{"formula": "HfPtSe₄", "sg": "P2/m", "case": "+0.5% uniaxial strain along [001]", "xc": "PBE+D3(BJ)", "distance from platinum to the furthest atom in its first coordination sphere [Å]": 2.582, "mean strain normal to the load axis [%]": -0.125}
{"formula": "Ni₂PdPtSi₄", "sg": "Pm", "case": "-2% biaxial strain in the (100) plane", "xc": "PBE", "distance from platinum to the furthest atom in its first coordination sphere [Å]": 2.874, "perpendicular strain ε⊥ along the (100) normal [%]": 2.052}
{"formula": "LaZn2Pt3", "sg": "Cmmm", "case": "+0.8% uniaxial strain along [010]", "xc": "PBEsol", "distance from platinum to the furthest atom in its first coordination sphere [Å]": 3.383, "mean strain normal to the load axis [%]": -0.298}
{"formula": "Ge₃Ni₃PtSi", "sg": "Pm", "case": "-0.8% uniaxial strain along [001]", "xc": "PBE", "distance from platinum to the furthest atom in its first coordination sphere [Å]": 2.887, "mean strain normal to the load axis [%]": 0.252}
{"formula": "Co₃O₆Pd₂Pt", "sg": "C2/m", "case": "at 10 GPa", "xc": "PBE", "distance from platinum to the furthest atom in its first coordination sphere [Å]": 1.982, "relative change in volume ΔV/V0 [%]": -4.298}
{"formula": "O₄PtRu", "sg": "Cmmm", "case": "+1% uniaxial strain along [010]", "xc": "PBEsol", "distance from platinum to the furthest atom in its first coordination sphere [Å]": 2.002, "mean strain normal to the load axis [%]": -0.196}
{"formula": "Al₄CoCu₂Pt", "sg": "Cmmm", "case": "+1% biaxial strain in the (100) plane", "xc": "PBEsol", "distance from platinum to the furthest atom in its first coordination sphere [Å]": 2.994, "perpendicular strain ε⊥ along the (100) normal [%]": -1.409}
{"formula": "PtCo3Ge2Si2", "sg": "Pm", "case": "at 6 GPa", "xc": "r2SCAN", "distance from platinum to the furthest atom in its first coordination sphere [Å]": 2.875, "relative change in volume ΔV/V0 [%]": -2.975}
{"formula": "Cu₅Pt", "sg": "Cmmm", "case": "+2% uniaxial strain along [001]", "xc": "r2SCAN", "distance from platinum to the furthest atom in its first coordination sphere [Å]": 2.625, "mean strain normal to the load axis [%]": -0.778}
{"formula": "Ag₆Cu₈NiPt", "sg": "Pm", "case": "+2.4% biaxial strain in the (010) plane", "xc": "PBEsol", "distance from platinum to the furthest atom in its first coordination sphere [Å]": 2.845, "perpendicular strain ε⊥ along the (010) normal [%]": -1.772}
{"formula": "Co₃Fe₂Pt", "sg": "Cmmm", "case": "-3% uniaxial strain along [001]", "xc": "PBEsol", "distance from platinum to the furthest atom in its first coordination sphere [Å]": 2.888, "mean strain normal to the load axis [%]": 1.170}
{"formula": "Ti4PtSi3", "sg": "Pm", "case": "-1.5% uniaxial strain along [001]", "xc": "PBE", "distance from platinum to the furthest atom in its first coordination sphere [Å]": 2.800, "mean strain normal to the load axis [%]": 0.512}
{"formula": "PtVGeSi", "sg": "Pm", "case": "-1.5% biaxial strain in the (001) plane", "xc": "PBEsol", "distance from platinum to the furthest atom in its first coordination sphere [Å]": 3.212, "perpendicular strain ε⊥ along the (001) normal [%]": 1.514}
{"formula": "K₂PtSSe", "sg": "Pmmm", "case": "-2.4% biaxial strain in the (001) plane", "xc": "LDA", "distance from platinum to the furthest atom in its first coordination sphere [Å]": 2.425, "perpendicular strain ε⊥ along the (001) normal [%]": 1.583}
{"formula": "PtSi₄Ti₃", "sg": "Pm", "case": "+1.5% biaxial strain in the (010) plane", "xc": "PBE", "distance from platinum to the furthest atom in its first coordination sphere [Å]": 2.924, "perpendicular strain ε⊥ along the (010) normal [%]": -1.308}
{"formula": "NiPtSi₂", "sg": "Pmn2₁", "xc": "PBE", "distance from platinum to the furthest atom in its first coordination sphere [Å]": 2.836}
{"formula": "IrPtReV", "sg": "Pmm2", "xc": "PBE", "distance from platinum to the furthest atom in its first coordination sphere [Å]": 2.789}
{"formula": "Ni₇PtSi₈", "sg": "Cm", "case": "-1.5% uniaxial strain along [010]", "xc": "PBE", "distance from platinum to the furthest atom in its first coordination sphere [Å]": 2.753, "mean strain normal to the load axis [%]": 0.656}
{"formula": "Pt₆Si₅", "sg": "P2₁/m", "case": "-1% uniaxial strain along [010]", "xc": "r2SCAN", "distance from platinum to the furthest atom in its first coordination sphere [Å]": 3.017, "mean strain normal to the load axis [%]": 0.338}
{"formula": "IrPt2NiSi4", "sg": "Pm", "case": "at 8 GPa", "xc": "PBE", "distance from platinum to the furthest atom in its first coordination sphere [Å]": 2.897, "relative change in volume ΔV/V0 [%]": -3.884}
{"formula": "HfPtS₄", "sg": "P2/m", "case": "+2.4% biaxial strain in the (100) plane", "xc": "PBE+D3(BJ)", "distance from platinum to the furthest atom in its first coordination sphere [Å]": 2.442, "perpendicular strain ε⊥ along the (100) normal [%]": -2.133}
{"formula": "PdPtSi₂", "sg": "Pmc2₁", "case": "-3% biaxial strain in the (001) plane", "xc": "PBE", "distance from platinum to the furthest atom in its first coordination sphere [Å]": 3.005, "perpendicular strain ε⊥ along the (001) normal [%]": 3.507}
{"formula": "FePtPdNi", "sg": "Pmmm", "case": "-2.4% biaxial strain in the (010) plane", "xc": "PBE", "distance from platinum to the furthest atom in its first coordination sphere [Å]": 2.732, "perpendicular strain ε⊥ along the (010) normal [%]": 2.688}
{"formula": "CoGe₄Pt₃", "sg": "Pm", "case": "+0.8% biaxial strain in the (010) plane", "xc": "PBE", "distance from platinum to the furthest atom in its first coordination sphere [Å]": 3.028, "perpendicular strain ε⊥ along the (010) normal [%]": -0.992}